InCu3Ga4O8 (Pmm2) / DFT-r2SCAN / lattice parameter a 2.959 Å / b-axis lattice constant 11.92 Å / lattice constant c 5.155 Å
Ba2PtCuZn6 (R-3m), Ga substituting for Zn, 1 in 18 / DFT-r2SCAN / lattice parameter a 6.628 Å / lattice constant c 17.25 Å / average distance from the dopant site to its 6 nearest neighbors 2.676 Å / volume change per atom 0.051 %
Si (Ia-3), Pb substituting for Si, 1 in 64 / DFT-r2SCAN / lattice parameter a 6.672 Å / average distance from the dopant site to its 4 nearest neighbors 2.640 Å / volume change per atom 1.110 %
HfZrNb2N4 (P-6m2) / DFT-r2SCAN / lattice parameter a 3.049 Å / lattice constant c 11.13 Å
BaNbP2O8 (P-3m1) / DFT-r2SCAN / lattice parameter a 5.250 Å / lattice constant c 7.425 Å
TiCu2, (10-10) slab, about 7 Å thick / DFT-PBEsol / lattice parameter a 2.512 Å / b-axis lattice constant 4.195 Å / avg. NN distance rNN 2.443 Å / out-of-plane distance between the outermost atoms 6.037 Å
Zn2Cd3STe4 (P1) / DFT-PBEsol / lattice parameter a 4.376 Å / b-axis lattice constant 7.552 Å / lattice constant c 9.798 Å / calculated density 5.677 g/cm³ / avg. NN distance rNN 2.569 Å / average distance from S to its 4 nearest neighbors 2.510 Å
Hf4SnS10 (C2/m) / HSE06+D3 / lattice parameter a 13.60 Å / b-axis lattice constant 3.619 Å / lattice constant c 14.01 Å / calculated density 5.557 g/cm³ / avg. NN distance rNN 2.522 Å / cell angle beta (conventional cell) 91.56 °